Simulation summary

## CH2CHO* + O* -> CHCHO* + OH* on Mo (321)
RPBE//rev-vdW-DF2 results
remark: not checked against measurements
reaction energy (each species adsorbed separately): 0.20 eV

## clean Ru(0001), reaction Ru(acac)2(CO)2 → Ru(acac)2(CO)* + CO* (Ru(acac)2(CO)2 = bis(acetylacetonato)dicarbonylruthenium) at a full inhibitor layer of (dimethylamino)trimethylsilane (bound by SiMe3(NMe2) → SiC5H14N* + ½ H2; 1.9 per nm²), surface cell area 1.57 nm²
optB88-vdW//r2SCAN+rVV10 results
remark: not checked against measurements; the inhibitors move aside, over an unknown barrier
reaction energy (from the separated reactants to the adsorbed products): -1.35 eV